OsCeSi in P4/nmm | r2SCAN | mean interband ε2 from 800 to 2500 nm: 31
MnMgB$_{4}$ in P6/mmm | r2SCAN | mean interband ε2 from 800 to 2500 nm: 18
RhRuZr$_{2}$ in P4/mmm | r2SCAN | mean interband ε2 from 800 to 2500 nm: 27
Ga$_{4}$PtRh$_{2}$Ru in R-3m | r2SCAN | mean interband ε2 from 800 to 2500 nm: 26
CrB-type YGe | r2SCAN | mean interband ε2 from 800 to 2500 nm: 18
ErSi in Cmcm | r2SCAN | mean interband ε2 from 800 to 2500 nm: 16
Y2TiIr4Ga3 in P-4m2 | r2SCAN | mean interband ε2 from 800 to 2500 nm: 33
InHf$_{3}$CN in P-3m1 | r2SCAN | mean interband ε2 from 800 to 2500 nm: 33
Al$_{2}$PdMn in P4/mmm | r2SCAN | mean interband ε2 from 800 to 2500 nm: 10
HoNiAl in P-62m | r2SCAN | mean interband ε2 from 800 to 2500 nm: 31
Fe$_{2}$ScBP in I4mm | r2SCAN | mean interband ε2 from 800 to 2500 nm: 29
CaPt3AuB in P6/mmm | r2SCAN | mean interband ε2 from 800 to 2500 nm: 32